## Al2O3 on Si(001), Al atom (bonded to 3 O at 1.73 to 1.84 Å and 1 Al at 2.46 Å; 1.6 Å from the defect's centre; 7.2 Å into the amorphous Al2O3 from the other interface) at an O vacancy (charge 0; 6.7 Å into the amorphous Al2O3 from the interface) in a stack
r2SCAN ΔSCF on HSE06 geometries results
remark: atoms' shifts narrowly missed their lab check; one small model of the interface; includes a wider rearrangement of the stack; the frozen core made Al's shifts 12% off in test molecules
E_B − ⟨E_B⟩ for Al 2p (average taken inside the amorphous Al2O3 without the defect): -1.61 eV

## corundum (Al2O3), (F_O + Zn_Al) complex, charge -2, atom: Al with 1 F at 1.77 Å and 5 O at 1.89 to 2.05 Å, 1.8 Å from the defect
PBEsol ΔSCF on r2SCAN geometries results
remark: such values missed their lab check, which had only other elements
Al 2p core-level shift (CLS) referenced to the ideal bulk crystal: -0.69 eV

## amorphous ZrO2 on amorphous Al2O3, Al atom (bonded to 4 O at 1.71 to 1.72 Å; 2.2 Å from the defect's centre; 1.5 Å into the amorphous Al2O3 from the interface) at an O vacancy (charge +2; 2.0 Å into the amorphous Al2O3 from the interface) in a stack
r2SCAN ΔSCF on HSE06 geometries results
remark: atoms' shifts narrowly missed their lab check; one small model of the interface; includes a wider rearrangement of the stack; the frozen core made Al's shifts 12% off in test molecules
change in the same atom's Al 2p binding energy on introducing the defect: 0.21 eV

## HfSiO4 (I41/amd), (Al_Si + Vac_O) complex, charge +1, atom: Al with 4 O at 1.71 to 1.99 Å, part of the defect
r2SCAN ΔSCF results
remark: such values missed their lab check, which had only other elements
Al 2p core-level binding energy shift relative to substitutional Al on the Si site in charge state -1: 1.46 eV
initial-state Al 2p binding-energy shift with respect to the Al_Si defect with charge -1: 1.49 eV
final-state relaxation contribution to the Al 2p BE shift (reference: Al on the Si sublattice at charge -1): -0.03 eV

## bilayer of a-Al2O3 on top of a-In3GaZn2O8, Al atom (bonded to 5 O at 1.74 to 2.06 Å; 3.5 Å from the defect's centre; 2.1 Å into the amorphous Al2O3 from the interface) at an O vacancy with added S (charge +4; 1.3 Å into the amorphous In3GaZn2O8 from the interface) in a stack
PBEsol ΔSCF on HSE06 geometries results
remark: atoms' shifts narrowly missed their lab check; one small model of the interface; includes a wider rearrangement of the stack; atoms move off their sites; the passivant doesn't stay bonded at the defect; the frozen core made Al's shifts 12% off in test molecules
E_B − ⟨E_B⟩ for Al 2p (average taken inside the amorphous Al2O3 without the defect): 1.57 eV
initial-state (IS) core-level shift ΔE_IS of Al 2p, with the mean binding energy inside the defect-free amorphous Al2O3 taken as zero: 1.58 eV
final-state relaxation component of the aluminum 2p photoemission shift from the average line inside the amorphous Al2O3 before the defect is introduced: -0.01 eV

## rhombohedral AlLaO3 (R-3c), (Sr_La + H_i) complex, charge 0, atom: Al with 6 O at 1.81 to 2.06 Å, 2.0 Å from the defect
PBEsol ΔSCF on r2SCAN geometries results
remark: such values missed their lab check, which had only other elements
Al 2p core-level shift (CLS) referenced to the ideal bulk crystal: 0.22 eV

## antiferrodistortive TiSrO3, (Al_Ti + Vac_O) complex, charge +1, on the O site with 2 Ti at 1.96 Å and 4 Sr at 2.76 Å, atom: Al with 5 O at 1.78 to 1.90 Å, part of the defect
PBEsol ΔSCF on r2SCAN geometries results
remark: such values missed their lab check, which had only other elements
Al 2p core-level binding energy shift relative to substitutional Al on the Ti site in charge state -1: 0.01 eV

## orthorhombic Hf0.5Zr0.5O2(100) on amorphous Al2O3, Al atom (bonded to 6 O at 1.86 to 2.06 Å; bonded to the added O; 2.4 Å into the amorphous Al2O3 from the interface) at interstitial O (charge -2; 3.4 Å into the amorphous Al2O3 from the interface) in a stack
HSE06 ΔSCF results
remark: atoms' shifts narrowly missed their lab check; one small model of the interface; the alloy is an ordered stand-in; includes a wider rearrangement of the stack; a lower structure may be missing; the frozen core made Al's shifts 12% off in test molecules
change in the same atom's Al 2p binding energy on introducing the defect: -0.75 eV

## monoclinic ZrO2, (Al_Zr + Al_Zr) complex, charge -2, atom: Al with 5 O at 1.85 to 2.00 Å, part of the defect
HSE06 ΔSCF on r2SCAN geometries results
remark: such values missed their lab check, which had only other elements
Al 2p core-level binding energy shift relative to substitutional Al on the Zr site in charge state -1: -0.26 eV

## bilayer of a-Al2O3 on top of a-InGaZnO4, Al atom (bonded to 1 F at 1.76 Å and 4 O at 1.78 to 2.03 Å; bonded to the added F; 0.7 Å into the amorphous Al2O3 from the interface) at an O vacancy with added H and F (charge +2; 0.6 Å into the amorphous InGaZnO4 from the interface) in a stack
HSE06 ΔSCF results
remark: atoms' shifts narrowly missed their lab check; one small model of the interface; includes a wider rearrangement of the stack; an unsure alignment; the frozen core made Al's shifts 12% off in test molecules
E_B − ⟨E_B⟩ for Al 2p (average taken inside the amorphous Al2O3 without the defect): 0.94 eV

## Si3N4 on the polar planes of Al0.25Ga0.75N, Al atom (bonded to 3 N at 1.87 to 1.88 Å and 1 Se at 2.38 Å; bonded to the added Se; 1.0 Å into the Al0.25Ga0.75N from the interface at the metal face (0001) of Al0.25Ga0.75N) at an N dangling bond (backed by two Si and one Al) with Se in place of the N (charge +1; spin moment 1 μB; 1.4 Å into the amorphous Si3N4 from the interface at the metal face (0001) of Al0.25Ga0.75N) in a stack
HSE06 ΔSCF results
remark: atoms' shifts narrowly missed their lab check; one small model of the interface; the mean of any spin-split line; its carriers may lie in a trap of the stack's own; the frozen core made Al's shifts 12% off in test molecules
change in the same atom's Al 2p binding energy on introducing the defect: -0.01 eV

## amorphous Al2O3 on bixbyite In2O3(001), Al atom (bonded to 5 O at 1.74 to 2.03 Å; 3.8 Å from the defect's centre; 1.4 Å into the amorphous Al2O3 from the interface) at an O vacancy with 2 N in place of 2 O beside it (charge +4; 0.9 Å into the amorphous Al2O3 from the interface) in a stack
PBEsol ΔSCF on HSE06 geometries results
remark: atoms' shifts narrowly missed their lab check; one small model of the interface; includes a wider rearrangement of the stack; atoms move off their sites; the frozen core made Al's shifts 12% off in test molecules
E_B − ⟨E_B⟩ for Al 2p (average taken inside the amorphous Al2O3 without the defect): 0.09 eV
initial-state (IS) core-level shift ΔE_IS of Al 2p, with the mean binding energy inside the defect-free amorphous Al2O3 taken as zero: 0.22 eV
final-state relaxation component of the aluminum 2p photoemission shift from the average line inside the amorphous Al2O3 before the defect is introduced: -0.13 eV

## Al0.25Ga0.75N(0001)–Al2O3 interface structure, Al atom (bonded to 5 O at 1.78 to 1.89 Å; 1.7 Å from the defect's centre; 4.2 Å into the amorphous Al2O3 from the interface at the Ga face (0001) of Al0.25Ga0.75N) at an O vacancy (charge +2; 2.7 Å into the amorphous Al2O3 from the interface at the Ga face (0001) of Al0.25Ga0.75N) in a stack
r2SCAN ΔSCF on HSE06 geometries results
remark: atoms' shifts narrowly missed their lab check; one small model of the interface; the glass has partly ordered; the frozen core made Al's shifts 12% off in test molecules
change in the same atom's Al 2p binding energy on introducing the defect: 1.46 eV

## hexagonal BN, (Al_B + B_N) complex, at the measured lattice, charge 0, atom: Al with 3 N at 1.80 to 2.08 Å and 1 B at 2.09 Å, part of the defect
r2SCAN ΔSCF results
remark: such values missed their lab check, which had only other elements
Al 2p core-level binding energy shift relative to substitutional Al on the B site in charge state 0: 0.41 eV
initial-state Al 2p binding-energy shift with respect to the Al_B defect with charge 0: 0.97 eV
final-state relaxation contribution to the Al 2p BE shift (reference: Al on the B sublattice at charge 0): -0.56 eV

## amorphous Al2O3 on amorphous InGa3Zn2O8, Al atom (bonded to 4 O at 1.74 to 1.81 Å; 2.2 Å from the defect's centre; 0.2 Å into the amorphous InGa3Zn2O8 from the interface) at an O vacancy (charge +2; 0.2 Å into the amorphous InGa3Zn2O8 from the interface) in a stack
PBEsol ΔSCF on HSE06 geometries results
remark: atoms' shifts narrowly missed their lab check; one small model of the interface; includes a wider rearrangement of the stack; the frozen core made Al's shifts 12% off in test molecules; includes this model's interface dipole
E_B − ⟨E_B⟩ for Al 2p (average taken inside the amorphous Al2O3 without the defect): 0.22 eV
initial-state (IS) core-level shift ΔE_IS of Al 2p, with the mean binding energy inside the defect-free amorphous Al2O3 taken as zero: 0.38 eV
final-state relaxation component of the aluminum 2p photoemission shift from the average line inside the amorphous Al2O3 before the defect is introduced: -0.16 eV

## amorphous Al2O3 on β-Ga2O3(-201), Al atom (bonded to 4 O at 1.75 to 1.83 Å; 2.4 Å from the defect's centre; 2.3 Å into the amorphous Al2O3 from the interface) at an O vacancy with added 2 H (charge +2; 0.6 Å into the amorphous Al2O3 from the interface) in a stack
HSE06 ΔSCF results
remark: atoms' shifts narrowly missed their lab check; one small model of the interface; the glass has partly ordered; atoms move off their sites; the frozen core made Al's shifts 12% off in test molecules
change in the same atom's Al 2p binding energy on introducing the defect: 1.34 eV